Calculated properties

When Ta2VCN2 (space group Amm2, No. 38) is calculated with r2SCAN+rVV10 (remark: doubtful: it includes the strain energy of another functional's geometry), the ΔH_f is -1.03 eV/atom. When Pt5RuGe2Si (space group Pm, No. 6) (+2% biaxial strain in the (100) plane, other dimensions held) is calculated with DFT (PBE), the density of states within about 0.2 eV of the Fermi energy is 0.521 states/eV per atom, the strain energy is 11.83 meV per atom and the average of the two in-plane principal stresses (tension taken as positive) is 6.518 GPa. When RuIrNi2Al5 (space group Pmm2) is calculated with DFT (PBEsol), the volume is 15.7 Å^3/atom. We ran DFT (PBE) on MoSiC2 (space group R3m, No. 160) and found that its lattice parameter along the a axis is 3.111 angstrom, its c-axis lattice parameter is 16.76 angstrom, its density is 5.252 g/cm³ and its average nearest-neighbor distance is 1.935 angstrom. We ran SevenNet-0 (machine-learned potential) on Mg3O2Se (space group P-3m1, No. 164) and found that its compression modulus is 111 GPa. We ran DFT (PBEsol) on an isolated sheet of WMoTe4 and found that its average in-plane Young's modulus of the sheet is 91.75 N/m. When Lu2CH2 (space group I-4m2, No. 119) is calculated with PET-OMat-S (machine-learned potential), the ΔH_f is -0.24 eV/atom. We ran PBE0@PBE on Li3AlAs2Mo2O14 (space group P-1, No. 2) (+2.4% uniaxial strain along [001], other dimensions held) and found that its calculated E_gap is 5.42 eV. We ran DFT (PBE) on Zr2CN (space group P4/mmm, No. 123) and found that its volume is 12.6 Å^3/atom. We ran SCAN on an isolated sheet of BiSbSe2Te and found that its CBM depth below vacuum is 4.83 eV. We ran DFT (PBE) on Na2VF6 (space group P-3m1, No. 164) and found that its density of states within about 0.2 eV of the Fermi energy is 0.658 states/eV per atom, its near-E_F spin polarization is 100 % and its largest local magnetic moment (spin contribution) is 0.963 μB. When MgZnSeTe (space group P3m1) is calculated with DFT (PBEsol), the static ε_r is 9.3. When Pb2ZrTiO6 (space group P4/mmm, No. 123) (at 5 GPa) is calculated with DFT (PBEsol) (remark: doubtful), the CBM effective mass is 0.26 mₑ. We ran LDA+U on WNb2VO8 (space group Pm) and found that its calculated E_gap is 0.00 eV. We ran DFT-LDA on Ti2PdCu (space group Pmm2, No. 25) and found that its density of states within about 0.2 eV of the Fermi energy is 1.061 states/eV per atom and its mean Fermi speed is 2.504 10⁵ m/s. We ran PBE+D3(BJ) on S (space group P3_121, No. 152) and found that its density is 2.268 g/cm³, its average nearest-neighbor distance is 2.087 angstrom, its c-axis lattice parameter is 4.431 angstrom and its average nearest-neighbor distance at the 2-coordinate S site is 2.087 angstrom. When S (S7) is measured, the density is 2.09 g/cm³.